Simulation summary

Task: estimate the r2SCAN result for the B interstitial in trigonal divanadium nitride (V2N) (P-31m) (minimum-energy B site, neighbors: 6 V and 1 N, with N dislodged from host lattice sites).
Answer: nearest B–V separation 2.00 Å, nearest B–N separation 2.51 Å, shortest distance from B to the ideal lattice position of a remaining V atom 1.88 Å and off-centre distance of B from the nearest N vacancy site 2.1 Å